DFT results

Crystal, Case, Functional, Remark, Result
Zr(CH3O)(MeCp) adsorbed on Al-terminated D023-ZrAl3(110), -, optB88-vdW//rev-vdW-DF2, the same calculation in rev-vdW-DF2 missed its lab check, "formation energy ΔEf with respect to solid zirconium and gaseous CH₄, H₂O and H₂ 3.14 eV"
Ga-Zn-O in the amorphous phase (Ga:Zn at. ratio 1:1), "Ga atom (bonded to 4 O; 3.11 Å from the defect) at an O vacancy (charge 0; the missing O was bonded to 2 Ga and 1 Zn; nearest metals Ga at 1.2 Å, Ga at 1.7 Å, Zn at 2.7 Å, Ga at 3.1 Å and Zn at 3.3 Å)", HSE06 on r²SCAN geometries, such values missed their lab check; a learned potential made the glass, NQCC C_Q for Ga-71 33.1 MHz